Calculated properties

According to EV93, the (11-20) surface of Cd3Hg2STe4 (R3m) (9.0 Å film) has a valence band maximum below the vacuum level of 4.95 eV.